When orthorhombic LaS in Immm is calculated with PBEsol, the D(E) averaged from about 0.4 eV below to about 0.4 eV above E$_{F}$ is 0.520 states/eV per atom, the unscreened plasma energy averaged over polarisation directions is 5.923 eV and the orientation-averaged ρλ product is 10.91 10⁻¹⁶ Ω m².

When Mn$_{Zr}$ in tetragonal ZrTiCoSi$_{2}$ in I-4m2 (1 out of 5) is calculated with PBEsol, the D(E) averaged from about 0.4 eV below to about 0.4 eV above E$_{F}$ is 0.803 states/eV per atom, the spin polarization near E$_{F}$ is 11.86 %, the cell spin magnetic moment is 8.084 Bohr magnetons and the highest spin moment of any atom is 3.767 Bohr magnetons.

We ran PBEsol on orthorhombic LuRu$_{3}$C in Cmmm ((110) biaxial strain ε$_{∥}$ = +2.4%, ordered-cell indexing) and found that its D(E) averaged from about 0.4 eV below to about 0.4 eV above E$_{F}$ is 0.893 states/eV per atom.

When hexagonal NbSSe in P-6m2 is calculated with PBE+D3(BJ) (remark: doubtful), the D(E) averaged from about 0.4 eV below to about 0.4 eV above E$_{F}$ is 0.686 states/eV per atom.

When rhombohedral Fe$_{2}$O$_{3}$ in R-3c is calculated with SCAN, the D(E) averaged from about 0.4 eV below to about 0.4 eV above E$_{F}$ is 0.741 states/eV per atom, the spin polarization near E$_{F}$ is -14.73 % and the highest spin moment of any atom is 3.326 Bohr magnetons. Measurements on Fe2O3 (α, corundum, R-3c) find an ordered moment of 5 μB (for Fe, approximate, neutron diffraction).

When O$_{i}^{0}$ in cubic TaRu$_{3}$ in Pm-3m (simulation box of 32 atoms) is calculated with PBE, the D(E) averaged from about 0.4 eV below to about 0.4 eV above E$_{F}$ is 0.940 states/eV per atom.

When a neutral Ir vacancy in IrCuAl4 in I422 (24-atom cell) is calculated with PBE+SOC, the D(E) averaged from about 0.4 eV below to about 0.4 eV above E$_{F}$ is 0.401 states/eV per atom.

We ran PBEsol on Pb substituting for Cd (next to 8 Cd and 2 Sb) in Cd6SnSb in P4/mmm (8.33% Pb) and found that its D(E) averaged from about 0.4 eV below to about 0.4 eV above E$_{F}$ is 0.429 states/eV per atom.